DFT results

With GGA-PBE, we obtain for NaLaZr2O6 (I-42m) a harmonic average of the effective mass of holes over crystal directions of 1.279 mₑ.
Calculations on Ga2AlN3 (P3m1) ([11-20] axis strained by +3%, remaining dimensions unchanged) with LDA yield a harmonic average of the effective mass of holes over crystal directions of 0.491 mₑ, an energy difference ΔE with respect to the unstrained lattice of 11.29 meV/atom and a uniaxial stress σ (positive in tension) of 11.09 GPa.